Computed values

alpha-aluminium fluoride (#167), point defect N_F, using elemental reference phases for the atomic chemical potentials by r2SCAN with HSE06 band edges (remark: not checked against measurements) => formation energy for E_F in the middle of the band gap 7.71 eV, energetically most favorable charge state, Fermi level halfway between VBM and CBM 0.00 e
zinc-blende indium phosphide (#216), point defect Au_In, using elemental reference phases for the atomic chemical potentials by rev-vdW-DF2 with HSE06 band edges (remark: not checked against measurements) => formation energy for E_F in the middle of the band gap 1.81 eV, energetically most favorable charge state, Fermi level halfway between VBM and CBM -1 e
zinc-blende GeSi, point defect Na_i, using elemental reference phases for the atomic chemical potentials by r2SCAN with HSE06 band edges (remark: a lower state may be missing; not checked against measurements) => formation energy for E_F in the middle of the band gap 1.39 eV, energetically most favorable charge state, Fermi level halfway between VBM and CBM 1 e
cubic diamond (carbon), point defect Li_i, using elemental reference phases for the atomic chemical potentials by rev-vdW-DF2 with HSE06 band edges (remark: a lower state may be missing; not checked against measurements) => formation energy for E_F in the middle of the band gap 6.59 eV, energetically most favorable charge state, Fermi level halfway between VBM and CBM 1 e
zinc-blende aluminum arsenide, point defect P_As, using elemental reference phases for the atomic chemical potentials by DFT-HSE06 (remark: not checked against measurements) => formation energy for E_F in the middle of the band gap -0.20 eV, energetically most favorable charge state, Fermi level halfway between VBM and CBM 0.00 e, defect formation energy ΔH_D,q (q = 0, E_F = E_V) -0.20 eV
α-germanium, point defect N_i, using elemental reference phases for the atomic chemical potentials by rev-vdW-DF2 with HSE06 band edges (remark: an unsure finite-size correction; a lower state may be missing; not checked against measurements) => formation energy for E_F in the middle of the band gap 2.55 eV, energetically most favorable charge state, Fermi level halfway between VBM and CBM -1 e
rutile titanium dioxide, point defect Ir_Ti, using elemental reference phases for the atomic chemical potentials by r2SCAN with HSE06 band edges (remark: not checked against measurements) => formation energy for E_F in the middle of the band gap 7.72 eV, energetically most favorable charge state, Fermi level halfway between VBM and CBM 0.00 e
rhombohedral yttrium oxyfluoride, point defect Mo_Y, using elemental reference phases for the atomic chemical potentials by DFT-HSE06 (remark: a hybrid suits this metal reservoir poorly; not checked against measurements) => formation energy for E_F in the middle of the band gap 6.31 eV, energetically most favorable charge state, Fermi level halfway between VBM and CBM 1 e, defect formation energy ΔH_D,q (q = +3, E_F = E_V) -1.63 eV, defect formation energy ΔH_D,q (q = +2, E_F = E_V) 0.34 eV, defect formation energy ΔH_D,q (q = +1, E_F = E_V) 3.00 eV, defect formation energy ΔH_D,q (q = 0, E_F = E_V) 7.41 eV
corundum-type gallium(III) oxide, point defect P_O, using elemental reference phases for the atomic chemical potentials by rev-vdW-DF2 with HSE06 band edges (remark: an unsure finite-size correction; not checked against measurements) => formation energy for E_F in the middle of the band gap 4.79 eV, energetically most favorable charge state, Fermi level halfway between VBM and CBM 5 e
zinc-blende boron nitride, point defect Co_B, using elemental reference phases for the atomic chemical potentials by r2SCAN with HSE06 band edges (remark: not checked against measurements) => formation energy for E_F in the middle of the band gap 6.78 eV, energetically most favorable charge state, Fermi level halfway between VBM and CBM -1 e
4H-SiC (P63mc), Ge on C's site, on the 2b site with 4 Si neighbours at a mean 1.88 Å, with the pure elements as reservoirs by r2SCAN with HSE06 band edges (remark: not converged with the cell's size; not checked against measurements) => formation energy for E_F in the middle of the band gap 4.69 eV, energetically most favorable charge state, Fermi level halfway between VBM and CBM 0.00 e
B-tantala, point defect Rh_Ta, using elemental reference phases for the atomic chemical potentials by r2SCAN with HSE06 band edges (remark: not checked against measurements) => formation energy for E_F in the middle of the band gap 8.77 eV, energetically most favorable charge state, Fermi level halfway between VBM and CBM -2 e
hexagonal gallium nitride, point defect Ce_Ga, using elemental reference phases for the atomic chemical potentials by r2SCAN with HSE06 band edges (remark: not checked against measurements) => formation energy for E_F in the middle of the band gap -0.37 eV, energetically most favorable charge state, Fermi level halfway between VBM and CBM 1 e
HfZrO4 (HZO) (#65), point defect Au_Zr, using elemental reference phases for the atomic chemical potentials by DFT-HSE06 (remark: a hybrid suits this metal reservoir poorly; not checked against measurements) => formation energy for E_F in the middle of the band gap 11.78 eV, energetically most favorable charge state, Fermi level halfway between VBM and CBM -1 e, defect formation energy ΔH_D,q (q = +1, E_F = E_V) 10.91 eV, defect formation energy ΔH_D,q (q = -1, E_F = E_V) 14.44 eV, defect formation energy ΔH_D,q (q = -2, E_F = E_V) 17.25 eV, defect formation energy ΔH_D,q (q = -3, E_F = E_V) 20.73 eV
tungstenite (tungsten disulfide) (#194), point defect Mo_W, using elemental reference phases for the atomic chemical potentials by DFT-HSE06 (remark: a hybrid suits this metal reservoir poorly; not checked against measurements) => formation energy for E_F in the middle of the band gap -0.21 eV, energetically most favorable charge state, Fermi level halfway between VBM and CBM 0.00 e, defect formation energy ΔH_D,q (q = 0, E_F = E_V) -0.21 eV
monoclinic zirconium dioxide (#14), point defect Zn_Zr, using elemental reference phases for the atomic chemical potentials by r2SCAN with HSE06 band edges (remark: not checked against measurements) => formation energy for E_F in the middle of the band gap 7.83 eV, energetically most favorable charge state, Fermi level halfway between VBM and CBM -2 e
alpha-Si3N4 (P31c), interstitial Ta, with the pure elements as reservoirs by r2SCAN with HSE06 band edges (remark: a lower state may be missing; not checked against measurements) => formation energy for E_F in the middle of the band gap 5.62 eV, energetically most favorable charge state, Fermi level halfway between VBM and CBM 1 e
GeAsSe (#52), point defect Cl_Se, using elemental reference phases for the atomic chemical potentials by r2SCAN+rVV10 with HSE06 band edges (remark: not checked against measurements) => formation energy for E_F in the middle of the band gap 0.06 eV, energetically most favorable charge state, Fermi level halfway between VBM and CBM 1 e
B20 ruthenium monosilicide, point defect C_i, using elemental reference phases for the atomic chemical potentials by DFT-HSE06 (remark: an unsure finite-size correction; a lower state may be missing; not checked against measurements) => formation energy for E_F in the middle of the band gap 4.39 eV, energetically most favorable charge state, Fermi level halfway between VBM and CBM 0.00 e, defect formation energy ΔH_D,q (q = +2, E_F = E_V) 3.95 eV, defect formation energy ΔH_D,q (q = 0, E_F = E_V) 4.39 eV
zinc-blende GaAs (F-43m), interstitial Cr, with the pure elements as reservoirs by r2SCAN with HSE06 band edges (remark: a lower state may be missing; not checked against measurements) => formation energy for E_F in the middle of the band gap 1.93 eV, energetically most favorable charge state, Fermi level halfway between VBM and CBM 1 e
3R-molybdenum disulphide (#160), point defect W_i, using elemental reference phases for the atomic chemical potentials by r2SCAN+rVV10 with HSE06 band edges (remark: a lower state may be missing; not checked against measurements) => formation energy for E_F in the middle of the band gap 3.90 eV, energetically most favorable charge state, Fermi level halfway between VBM and CBM 1 e
tetragonal germania, point defect Zn_i, using elemental reference phases for the atomic chemical potentials by rev-vdW-DF2 with HSE06 band edges (remark: a lower state may be missing; not checked against measurements) => formation energy for E_F in the middle of the band gap 1.69 eV, energetically most favorable charge state, Fermi level halfway between VBM and CBM 2 e
ZnInGaO4 (R3m), interstitial Pt, with the pure elements as reservoirs by r2SCAN with HSE06 band edges (remark: a lower state may be missing; not checked against measurements) => formation energy for E_F in the middle of the band gap 2.94 eV, energetically most favorable charge state, Fermi level halfway between VBM and CBM 2 e
zinc-blende GaSb (F-43m), Er on Ga's site, with the pure elements as reservoirs by r2SCAN+rVV10 with HSE06 band edges (remark: an unsure finite-size correction; the guest's 4f shell is frozen; not checked against measurements) => formation energy for E_F in the middle of the band gap -0.02 eV, energetically most favorable charge state, Fermi level halfway between VBM and CBM 0.00 e